Calculated properties

Q: What does DFT-r2SCAN give for RhLiS2 [P-3m1]?
A: The mean Li on-site force constant is 26 N/m, the mean Rh on-site force constant is 267 N/m and the mean S on-site force constant is 154 N/m.

Task: estimate the r2SCAN with spin–orbit coupling result for electrons in Cd2P2O7 [P-1].
Answer: S at carrier concentration 1e+18 cm⁻³ and T = 300 K -386 uV/K, S at carrier concentration 1e+19 cm⁻³ and T = 300 K -197 uV/K and S at carrier concentration 1e+20 cm⁻³ and T = 300 K -61 uV/K

Q: What does r2SCAN+U give for Co2K3F7 [C2]?
A: The largest phonon frequency in the Brillouin zone is 530 cm^-1, the highest longitudinal-optic mode frequency at the Brillouin zone centre is 512 cm^-1, the ⟨ωph⟩ is 214 cm^-1, the Debye temperature from the mean phonon frequency is 410 K, the maximum phonon gap is 0 cm^-1 and the ZPVE is 39.8 meV per atom.

Task: estimate the r2SCAN+U result for Mn2ZnF6 [P42/mnm].
Answer: Zn-projected mean phonon frequency 187 cm^-1, Mn-projected mean phonon frequency 201 cm^-1 and F-projected mean phonon frequency 269 cm^-1

Task: estimate the r2SCAN+rVV10 and r2SCAN result for PdKPS4 [P42/mnm].
Answer: αe 1.55, electron polaron binding energy 42 meV, polaronic electron mass 1.0 mₑ and mean longitudinal optical phonon energy 27 meV

Q: What does DFT-r2SCAN give for NbTi7N8 [Fm-3m]?
A: The temperature coefficient of resistivity at 300 K is 0.41 % per K, the electrical resistivity at 77 K is 2.8 μΩ-cm, the lowest 8 nm nanowire resistivity among the three axes at 300 K is 32 μΩ-cm, the 300 K current-weighted mean free path of conduction electrons is 2.6 nm, the Drude scattering time τ at 300 K is 3.7 fs and the electronic thermal conductivity LσT at 300 K (Wiedemann–Franz) is 27 W m-1 K-1.

Task: estimate the r2SCAN with spin–orbit coupling result for holes in SmNbO4 [C2/c].
Answer: (PF/τ)_max (300 K) 13 ×10¹⁰ W/(m K² s), (PF/τ)_max (600 K) 26 ×10¹⁰ W/(m K² s) and (PF/τ)_max (900 K) 32 ×10¹⁰ W/(m K² s)

Task: estimate the r2SCAN+rVV10 result for LiRbSe [P4/nmm].
Answer: vib. free energy (50 K) 29 meV per atom, vib. free energy (100 K) 24 meV per atom, vib. free energy (200 K) 1 meV per atom, vib. free energy (298 K) -32 meV per atom, vib. free energy (600 K) -178 meV per atom and vib. free energy (1000 K) -430 meV per atom